DFT results

Q: What does r²SCAN with semicore states give for an In atom (bonded to 5 O at 2.05 to 2.23 Å) in amorphous InGaZnO4 (a-InGaZnO4) (defect-free, quenched sample 3) (remark: such values missed their lab check, which had only other elements; a learned potential made the glass)?
A: The indium-115 quadrupolar coupling C_Q is 340 MHz.

Task: estimate the HSE06 on r²SCAN geometries result for an In atom (with a share of the trapped electrons; neighbours O at 2.17, 2.18 and 2.28 Å; nearest metal Zn at 2.75 Å; 3.66 Å from the defect) at interstitial H (charge -1; as a hydroxyl; nearest metals Zn at 2.5 Å, Zn at 2.5 Å, Zn at 2.6 Å, Ga at 2.7 Å and In at 2.8 Å) in a-In–Ga–Zn–O with cation ratio In:Ga:Zn = 1:1:2 (remark: such values missed their lab check, which had only other elements; a learned potential made the glass; metals trap two of the electrons, and in HSE06 such forms are almost never as stable as charge +1; includes a lasting rearrangement of the glass).
Answer: indium-115 quadrupolar coupling C_Q -407 MHz and η (EFG) 0.38

Task: estimate the r²SCAN with semicore states result for an In atom (bonded to 6 O at 2.13 to 2.28 Å) in amorphous In-Ga-Zn oxide (In:Ga:Zn = 10:1:1) (defect-free, quenched sample 3) (remark: such values missed their lab check, which had only other elements; a learned potential made the glass).
Answer: indium-115 quadrupolar coupling C_Q 97 MHz

Q: What does DFT (r2SCAN) give for an In atom (bonded to 5 O at 2.07 to 2.31 Å) in a-In–Ga–Zn–O with cation ratio In:Ga:Zn = 2:1:1 (defect-free, quenched sample 2) (remark: such values missed their lab check, which had only other elements; a learned potential made the glass)?
A: The indium-115 quadrupolar coupling C_Q is 214 MHz and the η (EFG) is 0.45.

Q: What does HSE06 on r²SCAN geometries give for an In atom (bonded to 6 O at 2.11 to 2.53 Å) in amorphous In2O3 (a-In2O3) (defect-free, quenched sample 4) (remark: such values missed their lab check, which had only other elements; a learned potential made the glass)?
A: The indium-115 quadrupolar coupling C_Q is 265 MHz.

Task: estimate the DFT (r2SCAN) result for an In atom (bonded to 6 O at 2.11 to 2.40 Å) in amorphous In-Zn oxide (In:Zn = 1:1) (defect-free, quenched sample 1) (remark: such values missed their lab check, which had only other elements; a learned potential made the glass).
Answer: indium-115 quadrupolar coupling C_Q 179 MHz and η (EFG) 0.46

Q: What does DFT (r2SCAN) give for an In atom (bonded to 5 O at 2.11 to 2.23 Å) in a-In–Ga–Zn–O with cation ratio In:Ga:Zn = 3:1:1 (defect-free, quenched sample 3) (remark: such values missed their lab check, which had only other elements; a learned potential made the glass)?
A: The indium-115 quadrupolar coupling C_Q is 183 MHz and the η (EFG) is 0.83.